First-principles data

| Crystal | System | Functional | Remark | Result |
|---|---|---|---|---|
| amorphous InGaZnO4 of low density (5.53 g/cm³) | Ga atom (bonded to 5 O; 3.73 Å from the defect) at an O vacancy (charge 0; the missing O was bonded to 1 Ga and 3 Zn; nearest metals Zn at 1.7 Å, Ga at 1.8 Å, Zn at 2.2 Å, Zn at 3.3 Å and Zn at 3.5 Å) | HSE06 on r²SCAN geometries | such values missed their lab check; a learned potential made the glass | NQCC C_Q for Ga-71 -11.1 MHz |
| gaseous ZnMe(OtBu) | name: (tert-butoxo)(methyl)zinc | r²SCAN-D4//ωB97X-D3(BJ) | not checked against measurements | IE_v 8.85 eV; adiabatic ionization energy (AIE) 8.49 eV |